DFT results

- tetragonal Li1 Ni2 Zr2 in P4/mbm: DFT-LDA (remark: doubtful: it includes the strain energy of another functional's geometry) energy of formation -0.3 eV per atom
- tetragonal Au2 Ba5 O8 in I4/mmm: SevenNet-l3i5+D3(BJ) (machine-learned potential) energy of formation -2.0 eV per atom
- monoclinic C4 Ge3 Si5 Sn2 in Cm: r2SCAN meta-GGA energy of formation 0.3 eV per atom
- orthorhombic Ba1 O3 Sn2 in Pca2<sub>1</sub>: SevenNet-0 (machine-learned potential) (remark: doubtful: it relaxed to a cell whose proportions differ from the given one's by over 8%) energy of formation -1.9 eV per atom
- Cu3Au5In in Imm2: r2SCAN meta-GGA energy of formation -0.1 eV per atom
- Sc3S2 in R-3c: DFT-LDA (remark: doubtful: it includes the strain energy of another functional's geometry) energy of formation -1.6 eV per atom
- hexagonal Ga1 Ru3 in P6<sub>3</sub>/mmc: LAK energy of formation 0.0 eV per atom
- triclinic Ir8 Nb1 Ta3 in P1: PET-OMat-S (machine-learned potential) energy of formation -0.6 eV per atom
- cubic Al1 Cr12 Ga1 Ge2 in Fm-3: r2SCAN meta-GGA (remark: doubtful: the reference from which the result counts may be unsound) energy of formation 0.1 eV per atom
- monoclinic Hg1 Pb2 Se5 Sn2 in Cm: r2SCAN meta-GGA energy of formation -0.5 eV per atom
- rhombohedral Mo1 O11 Ta2 W1 in R3m: optB88-vdW energy of formation -2.7 eV per atom
- cubic Fe5 Si3 in Im-3m: r2SCAN meta-GGA energy of formation -0.2 eV per atom [measured: Fe5 Si3 (P63/mcm): formation enthalpy = -0.317 eV/atom (298 K)]